- Sr₃SnO [R3̄m, #166]: r2SCAN+rVV10 density 4.84 g/cm³, energy above competing phases 21 meV/atom, cohesive energy 4.15 eV/atom [experimental value: Sr3SnO (perovskite type, Pm-3m): density 4.78 g/cm³]
- Y₁₂Bi₃RhSe₈ [C2/m, #12]: r²SCAN density 6.47 g/cm³, energy above competing phases 16 meV/atom, cohesive energy 5.11 eV/atom, states at Fermi level 0.32 per eV per atom
- Fe₄SiBi₂ [I4/mcm, #140]: r²SCAN density 9.34 g/cm³, cohesive energy 3.76 eV/atom, states at Fermi level 0.714 per eV per atom
- La₅Zn₃P₃O₅Br₂ [P4/nmm, #129]: r²SCAN density 5.75 g/cm³, energy above competing phases 2 meV/atom, cohesive energy 5.33 eV/atom
- HfTi2O6 [Pbcn]: r2SCAN+U density 6.49 g/cm³, energy above competing phases 9 meV/atom
- ZrCu₂As₂ [P3̄m1, #164]: r2SCAN+rVV10 density 7.23 g/cm³, energy above competing phases 6 meV/atom, cohesive energy 4.66 eV/atom, states at Fermi level 0.13 per eV per atom
- Ca₄Y₂WO₈F₄ [P1̄, #2]: r2SCAN+rVV10 density 4.71 g/cm³, energy above competing phases 46 meV/atom, cohesive energy 6.38 eV/atom
- CuNbO3 [C2/m]: r2SCAN+U+rVV10 density 5.05 g/cm³, energy above competing phases 66 meV/atom
- SrLa₂SnF₄ [R3̄m, #166]: r²SCAN density 5.45 g/cm³, energy above competing phases 131 meV/atom, cohesive energy 5.29 eV/atom
- CdZnSeS [P222₁, #17]: r²SCAN density 5.02 g/cm³, energy above competing phases 46 meV/atom, cohesive energy 2.83 eV/atom
- Li₆ZnSi₃Te₂Se₈ [C2, #5]: r2SCAN+rVV10 density 3.80 g/cm³, energy above competing phases 16 meV/atom, cohesive energy 3.53 eV/atom
- GaNb₅O₁₂ [P1̄, #2]: r²SCAN density 5.84 g/cm³, energy above competing phases 30 meV/atom, cohesive energy 6.53 eV/atom
- sulvanite-type Cu₃TaTe₄: r²SCAN density 6.92 g/cm³, energy above competing phases -92 meV/atom, cohesive energy 3.91 eV/atom
- Sc2In2Zr2N3 [P-3m1], no spin: r²SCAN density 6.48 g/cm³, cohesive energy 5.71 eV/atom, states at Fermi level 0.737 per eV per atom
- AlHf8Ge14O44(AsO4) [P1], no spin: r²SCAN density 5.46 g/cm³, cohesive energy 5.88 eV/atom
- Na2Sr4Be5Si5 [R3m]: r2SCAN+rVV10 density 2.87 g/cm³, energy above competing phases 99 meV/atom, cohesive energy 3.58 eV/atom, states at Fermi level 0.19 per eV per atom